First-principles data

PBEsol run on YScSn (P4/nmm, no. 129) finished: bulk modulus = 70 GPa
MACE-MPA-0 (machine-learned potential) run on Sc6Zn5Si (Cmmm, no. 65) finished: bulk modulus = 67 GPa
PET-OMat-S (machine-learned potential) run on Zr4CoAg (P4/mmm, no. 123) finished: bulk modulus = 101 GPa
PBEsol run on Cs2HfBr5I (I4mm, no. 107) finished: bulk modulus = 11 GPa